First-principles data

[PW91] HfSeTe, 2D slab (remark: doubtful): ionisation energy = 5.56 eV
[DFT (PBE)] vanadium pentoxide (V2O5), 2D slab, +2.4% uniaxial strain along the shortest lattice vector, other dimensions fixed: ionisation energy = 8.71 eV
[WC] Pb2SSe, 2D slab, biaxially strained in plane by -0.75% (remark: doubtful): ionisation energy = 4.31 eV
[r2SCAN+rVV10+SOC] lead(II) oxide (PbO), 2D slab, biaxially strained in plane by +1.5%: ionisation energy = 4.99 eV
[DFT (PBEsol)] Hf2Se3S, sheet, +1.6% uniaxial strain along a shortest lattice vector, other dimensions held: ionisation energy = 5.64 eV
[r2SCAN meta-GGA] BiScSeTe2, 2D slab, +4.8% uniaxial strain along the shortest lattice vector, other dimensions fixed: ionisation energy = 5.74 eV
[HSE06@PBE] GeBi2Te4, sheet (remark: doubtful): ionisation energy = 5.34 eV
[HSE06 hybrid DFT] molybdenum disulfide (MoS2), 2D slab, +2% uniaxial strain along the shortest lattice vector, other dimensions fixed: ionisation energy = 6.32 eV
[PW91] HfZrS4, 2D slab, biaxially strained in plane by +3%: ionisation energy = 6.66 eV
[DFT (PBEsol)] bismuth sulfide (Bi2S3), 2D slab, biaxially strained in plane by +2%: ionisation energy = 5.95 eV
[DFT-LDA] GeBiSbTe4, 2D slab (remark: doubtful): ionisation energy = 5.47 eV
[r2SCAN meta-GGA] VMoO5, sheet, +2% uniaxial strain in its plane, at right angles to a shortest lattice vector, other dimensions held: ionisation energy = 6.10 eV
[HSE06@PBE] SrBiTe2F, 2D slab: ionisation energy = 5.32 eV
[DFT-LDA] GaSbSe2Te, 2D slab, biaxially strained in plane by +4.5% (remark: doubtful): ionisation energy = 5.73 eV
[r2SCAN meta-GGA] Ge2SSe, sheet, -1% biaxial strain in its plane (remark: doubtful: it relaxed to a cell whose proportions differ from the given one's by over 8%): ionisation energy = 5.26 eV
[HSE06@PBE] CdPb3O4, 2D slab (remark: doubtful): ionisation energy = 5.11 eV
[DFT (PBEsol)] GeSnS2Se2, 2D slab: ionisation energy = 6.03 eV
[DFT (PBE)] tin diselenide (SnSe2), 2D slab, biaxially strained in plane by +2%: ionisation energy = 6.21 eV
[HSE06@PBE] hafnium disulfide (HfS2), 2D slab: ionisation energy = 6.85 eV
[r2SCAN meta-GGA] WSSe, 2D slab: ionisation energy = 5.55 eV
[HSE06@PBE] molybdenum ditelluride (MoTe2), 2D slab: ionisation energy = 4.93 eV
[DFT (PBE)] CaH2O2, 2D slab, biaxially strained in plane by +3%: ionisation energy = 4.92 eV
[HSE06 hybrid DFT] BiSbSeTe2, 2D slab (remark: doubtful): ionisation energy = 6.00 eV
[DFT (PBEsol)] Bi2Sb2Se3Te3, 2D slab (remark: doubtful): ionisation energy = 5.59 eV
[DFT (PBEsol)] Mo4S3O5, 2D slab (remark: doubtful): ionisation energy = 5.47 eV
[HSE06@PBE] InS, sheet: ionisation energy = 6.92 eV
[r2SCAN meta-GGA] gallium telluride (GaTe), 2D slab, biaxially strained in plane by +1.5%: ionisation energy = 5.47 eV
[DFT (PBEsol)] lithium tetrachloroaluminate (LiAlCl4), 2D slab, constrained to the LiGaCl4 lattice: ionisation energy = 7.76 eV
[PBE+D3] Sn3S4Se2, 2D slab, in-plane uniaxial ε = +1.5%, ⊥ shortest lattice translation: ionisation energy = 6.19 eV
[r2SCAN meta-GGA] germanium selenide (GeSe), 2D slab, biaxially strained in plane by +3%: ionisation energy = 5.13 eV
[HSEsol] SnGeTe2, 2D slab (remark: doubtful): ionisation energy = 4.15 eV
[DFT (PBEsol)] In8Te4Se3S, 2D slab (remark: doubtful): ionisation energy = 5.27 eV